DFT results

We ran hybrid DFT (HSE06) on a neutral Al vacancy (V_Al) (12-fold site) in MgPtAl5 in P4/mmm (supercell of 28 atoms) and found that its density of states within about 0.4 eV of the Fermi level is 0.309 states/eV per atom.
We ran HSEsol on the (110) surface of Ba4AuAg2 in C2/m (13.8-Å-thick slab) and found that its work function is 2.4 eV.
We ran DFT (r2SCAN) on a neutral Si antisite on the Ge site (Si_Ge) (site 1 of 4) in Sn7Ge4Si in P3m1 (36-site supercell, all Δμ = 0 relative to the elemental phases) and found that its formation energy is 0.3 eV.
When La2RhSe in R-3m is calculated with OFR2, the density of states within about 0.2 eV of the Fermi level is 0.643 states/eV per atom and the mean Fermi velocity is 3.851 10⁵ m/s.
When the (110) surface of Ti3Co5Al2 in P4/mmm (6.2-Å-thick slab) is calculated with r2SCAN+rVV10 (remark: doubtful), the magnetic moment is 0.3 μB/atom.
When VRh3Ga2 in P4/mmm is calculated with DFT (PBEsol), the density of states within about 0.4 eV of the Fermi level is 0.571 states/eV per atom.
When the neutral N interstitial (N_i) in SrIr4Zn8 in C2/m (supercell of 26 atoms) is calculated with hybrid DFT (HSE06), the density of states within about 0.4 eV of the Fermi level is 0.287 states/eV per atom.
When LaVNiP2 in I-4m2 is calculated with DFT (r2SCAN), the density of states within about 0.4 eV of the Fermi level is 0.427 states/eV per atom, the spin polarisation near the Fermi level is 36.54 % and the largest spin moment on one atom is 1.518 μB.
We ran DFT (r2SCAN) on a neutral O vacancy (V_O) in Hf6O in P-31m (supercell of 28 atoms) and found that its mean outward shift of the defect site's first shell of neighbours is 0.002 Å and its largest shift of a host atom is 0.012 Å.
We ran DFT (PBEsol) on the (11-20) surface of Cd4ZnS4Te in R3m (4.1-Å-thick slab) and found that its ionization potential is 5.9 eV.
When Hf2TaS2Se4 in P3m1 is calculated with vdW-DF, the density of states within about 0.4 eV of the Fermi level is 0.281 states/eV per atom.
When Fe11Ni2Co2Pt in Pmmm (far pair) is calculated with DFT (r2SCAN) (remark: doubtful: the reference from which the result counts may be unsound), the interaction energy of the pair (negative for attraction) is 0.177 eV.